CO adsorbed on Si-terminated HfSi(210) (axes b < c < a); r2SCAN+rVV10//rev-vdW-DF2 (remark: the same calculation in rev-vdW-DF2 missed its lab check on binding energies); harmonic free energy of adsorption at 10 Pa (200 °C) -0.31 eV; harmonic free energy of adsorption at 10 Pa (300 °C) -0.07 eV; harmonic free energy of adsorption at 10 Pa (400 °C) 0.18 eV
interstitial O$_2$ molecule in amorphous In-Ga-Zn oxide (In:Ga:Zn = 2:1:3), at a site beside a void where it rests at charge 0 as a triplet O2 molecule, with O bonded to Zn at 2.36 Å, Zn at 2.43 Å, and O bonded to Zn at 2.20 Å; HSE06 (relaxed in HSE06) (remark: a learned potential made the glass; not checked against measurements, and a related check on crystals missed; one site in one model; includes a lasting rearrangement of the glass); transition level below conduction band (-1/-2) 1.10 eV
single Cd atom on free-standing graphene with a six-atom vacancy (one ring removed) whose 6 edge atoms are each terminated by one F; r2SCAN+rVV10 (remark: not checked against measurements); barrier to pass through the sheet from where it lands 2.59 eV
Bi on Pd's site in amorphous Pd80Si20, mean over sites; r²SCAN (remark: not checked against measurements; a learned potential made the glass); substitution energy (against bulk Bi and bulk Pd) 1.07 eV
rutile SnO2 (space group P42/mnm), Os on Sn's site, net spin 3 μB at charge +1 and 2 μB at charge 0; HSE; mass-weighted displacement ΔQ between the charge states (+1/0) 1.46 amu^½ Å; largest displacement of an atom between the charge states (+1/0) 0.06 Å
H migration toward the Al-terminated (110) face of Al$_3$Ti from below, 1.4 H atoms/nm², from its most stable site 2.15 to 5 Å deep to that up to 2.15 Å deep, no tunneling; BEEF-vdW + harmonic transition-state theory on rescaled rev-vdW-DF2 geometries and vibrations (remark: not checked against measurements); log10 of the rate constant in s⁻¹ (200 °C) 10.7; log10 of the rate constant in s⁻¹ (300 °C) 11.1; log10 of the rate constant in s⁻¹ (400 °C) 11.4
reaction Rh(acac)(cod)* → Rh(CH3C(O)CHC(CH2)O)(cod)* + H* on Rh(211) precovered with 7.9 O per nm², 1.78 nm² cell, acac: acetylacetonate, cod: 1,5-cyclooctadiene; harmonic transition-state theory on RPBE//rev-vdW-DF2 (remark: the surface itself rearranges; may be too fast, as any rise to the separated fragments isn't counted; the reactant is unbound in this method, so this means little); log10 of the forward rate constant in s⁻¹ (200 °C) -3.4; log10 of the forward rate constant in s⁻¹ (300 °C) -0.6; log10 of the forward rate constant in s⁻¹ (400 °C) 1.4
(0001) surface of β-Si$_3$N$_4$ covered with NH$_2$ (6.0 nm⁻²) and NH (6.0 nm⁻²), reaction N-H* + [Cu(iPr-amd)]2 → N-Cu2(iPr-amd)* + HiPr-amd (first ligand exchange; iPr-amd = N,N'-diisopropylacetamidinato), 1.50 nm² cell; rev-vdW-DF2//r2SCAN+rVV10 (remark: not checked against measurements); adsorption energy before reaction (negative if bound) -1.18 eV; reaction energy (from the separated reactants to the separated products) 0.47 eV; reaction energy (from the separated reactants to the separated products, at the best site found) 0.11 eV; reaction energy (from the separated reactants to the adsorbed products, before desorption) -0.52 eV; desorption energy of the gaseous product 0.98 eV
galena (PbS) (space group Fm-3m), C on S's site; HSE (remark: spin-orbit coupling matters here, and is left out; a charge may not be stable; this method missed its lab check); transition level above valence band (+4/+3) 0.08 eV; transition level below conduction band (+4/+3) 0.72 eV; transition level above valence band (+3/-2) 0.19 eV; transition level below conduction band (+3/-2) 0.61 eV
amorphous In-Ga-Zn oxide (In:Ga:Zn = 2:3:1), H atom (of a hydroxyl; nearest O at 0.974 and 2.01 Å; its O has Ga at 1.91 Å (which has 5 O), In at 2.37 Å (6 O)) at interstitial H (charge +1; as a hydroxyl; nearest metals Ga at 2.3 Å, Ga at 2.6 Å, In at 2.6 Å, In at 3.0 Å and Ga at 3.0 Å); r²SCAN (remark: such values missed their lab check, which had only other elements; a learned potential made the glass); quadrupole coupling C_Q of ²H 0.267 MHz; field-gradient asymmetry η 0.09
zinc-blende SiGe, vanadium at an interstitial site, an ordered alloy, charge +1, spin 2, about Td symmetry, nucleus: Ge with 4 Si at 2.40 Å, 6.21 Å from the atom with the most spin, mean of 24 alike; PBEsol on HSE06 geometries (remark: the ground state is unsure; not a gapped ground state in this method); net spin on the atom (in its Voronoi cell) 0.007 electrons
intermetallic NiAl (space group No. 221), osmium substituting for nickel (Os$_{Ni}$); optB86b-vdW on r2SCAN geometries (remark: not checked against measurements); solution energy (against bulk Os and bulk Ni) 0.63 eV